crystal & space group & system & functional & remark & A$_{iso}$(¹⁷⁷Hf) [MHz] & axial part (A∥ − A$_{iso}$)/2 of the ¹⁷⁷Hf hyperfine tensor [MHz] \\
\hline
monoclinic HfO2 & P21/c & Ti on Hf's site next to interstitial Li, charge -1, spin 1, about C1 symmetry, nucleus: Hf with 7 O at 2.06 to 2.25 Å, 3.53 Å from the atom with the most spin & r²SCAN on HSE06 geometries & hardly checked against measurements for such a metal; the isotropic part lacks core polarization & 3.89 & -0.09 \\